First-principles data

r²SCAN predicts that YIn3O6 [#191] has a magnetic moment per atom of 0.00 μB/atom. r²SCAN predicts that SrFe2S4 [#97] has a largest atom-resolved magnetic moment of 3.30 Bohr magnetons, a magnetization of 0.00 T and a FM stabilisation energy against the most favourable competing order of -561 meV per magnetic atom.